Within r2SCAN meta-GGA, an O atom (bonded to 2 In and 1 Ga; 3.05 Å from the defect) at interstitial H (charge +1; as a hydroxyl; nearest metals In at 2.6 Å, In at 2.7 Å, In at 2.8 Å, Ga at 2.8 Å and Zn at 2.9 Å) in amorphous InGaZnO4 (cooled at 270 K/ps) (remark: not checked against measurements; a learned potential made the glass; includes a lasting rearrangement of the glass; without the cell's charged background, about 0.2 eV higher per unit of positive charge; with the core hole its sign may differ) is found to have a ΔE_B(O 1s, initial state) with respect to the pristine-film O average of -0.38 eV and an initial-state O 1s core-level shift (CLS) from the same atom's binding energy in the pristine structure of 0.07 eV.